An ordered monolayer of the amine C6H7N (R-NH2 → RNH2*, R = phenyl) on unpassivated (010) face of β-Ga2O3 was studied in optB88-vdW on rev-vdW-DF2 geometries (remark: not checked against measurements; the uncoated surface has a lower, rebuilt form; a small difference, which magnifies errors), where its reaction energy per additional molecule as coverage goes from 1.46 to 2.91 nm⁻² (negative if favourable) equals -1.8 eV and its reaction energy per additional molecule as coverage goes from 2.91 to 4.37 nm⁻² (negative if favourable) equals -1.7 eV.
Pca2₁ HfO2 with 6.25% Sc on cation sites and 3.12% H on anion sites (stress-free, one Hf30Sc2O62H2 SQS, monodomain, 1 = long axis, 3 = polarization direction with fluorite as the nonpolar reference) was studied in r²SCAN (remark: not checked against measurements), where its piezoelectric strain coefficient d33 equals -1.3 pm/V, its piezoelectric strain coefficient d31 equals -3.5 pm/V, its piezoelectric strain coefficient d32 equals -1.9 pm/V, its piezoelectric strain coefficient d15 equals -3.2 pm/V, its piezoelectric strain coefficient d24 equals 5.9 pm/V and its film piezoelectric modulus d33,f under substrate clamping, along c equals -2.81 pm/V.